MS2 predicts that InSO3H (space group P-1, triclinic) has an electron effective mass of 0.78 m₀.
HSE06 gives the (111) face of TaH2 (space group Fm-3m, cubic) (10.4 Å film) (remark: doubtful: it includes the strain energy of another functional's geometry) an E_surf of 1.1 J/m².
r²SCAN gives Au_Ir in MnIrPtGa (space group I-4m2, tetragonal) (1 in 8) a ΔE_sub of 0.8 eV.
r2SCAN+D3(BJ) gives Ca2LaN2 (space group C2/m, monoclinic) a density of states within about 0.4 eV of the Fermi energy of 0.173 states/eV per atom.
WC gives Se_Te in Hf3Te (space group P1, triclinic) (1 in 8) a density of states within about 0.4 eV of the Fermi energy of 0.687 states/eV per atom.
PBEsol predicts that Pd_Rh in RhCo2 (space group Fd-3m, cubic) (1 in 8) (remark: doubtful: the average over energy may be far from the value at the Fermi level itself, and can even change the other way) has a spin polarisation near the Fermi level of -69.13 %.
HSE06 gives Au substituting for Pd in Y3PdAg2 (space group P4/mmm) (1 in 4) a density of states within about 0.4 eV of the Fermi energy of 0.585 states/eV per atom.
r²SCAN gives Sc substituting for Ti in TiNi2Si6 (space group P-3m1) (1 in 4) a ΔE_sub of -0.3 eV.